DFT results

* amorphous mixed oxide of indium, gallium and zinc in the atomic proportions 1:2:1, In atom (bonded to 6 O; 3.64 Å from the defect) at interstitial H (charge -1; as a hydroxyl; nearest metals Ga at 2.5 Å, Ga at 2.5 Å, Ga at 2.8 Å, In at 2.8 Å and In at 3.0 Å): DFT-r2SCAN (remark: not checked against measurements; a learned potential made the glass; it may ionize in a larger cell; metals trap two of the electrons, and in HSE06 such forms are almost never as stable as charge +1; includes a lasting rearrangement of the glass; without the cell's charged background, about 0.2 eV higher per unit of positive charge; with the core hole its sign may differ) initial-state In 1s core-level binding energy shift relative to the In average in the defect-free film -0.33 eV, ΔE_B(In 1s, initial state) with respect to the same site in the defect-free cell 0.13 eV
* amorphous oxide of In and Ga in the atomic ratio 1:1, In atom (bonded to 5 O; 3.36 Å from the defect) at an O vacancy (charge 0; the missing O was bonded to 3 Ga; nearest metals Ga at 1.5 Å, Ga at 1.6 Å, Ga at 2.4 Å, In at 3.4 Å and Ga at 3.4 Å): DFT-r2SCAN (remark: not checked against measurements; a learned potential made the glass; with the core hole its sign may differ) initial-state In 1s core-level binding energy shift relative to the In average in the defect-free film 0.15 eV, ΔE_B(In 1s, initial state) with respect to the same site in the defect-free cell 0.00 eV